Simulation summary

wurtzite aluminum nitride, substitutional calcium impurity at the aluminum site (Ca_Al), charge +1, spin 1, about Cs symmetry, nucleus: Al with 4 N at 1.87 to 1.90 Å, 4.54 Å from the atom with the most spin, mean of 2 alike / hybrid DFT (HSE06) (remark: the isotropic part lacks core polarization) / ²⁷Al principal hyperfine constant A_ii (smallest in magnitude): 0.68 MHz / aluminum-27 A-tensor principal value ranked second by magnitude: 0.73 MHz / largest-magnitude principal value of the ²⁷Al hyperfine tensor: 3.13 MHz
alpha-alumina, substitutional fluorine impurity at the oxygen site next to a substitutional yttrium impurity at the aluminum site (F_O–Y_Al), charge 0, spin 1/2, about C1 symmetry, nucleus: Al with 6 O at 1.77 to 2.00 Å, 3.6 Å from the atom with the most spin / hybrid DFT (HSE06) (remark: this charge is never the stable one; the isotropic part lacks core polarization) / ²⁷Al principal hyperfine constant A_ii (smallest in magnitude): 28.8 MHz / aluminum-27 A-tensor principal value ranked second by magnitude: 29.0 MHz / largest-magnitude principal value of the ²⁷Al hyperfine tensor: 33.1 MHz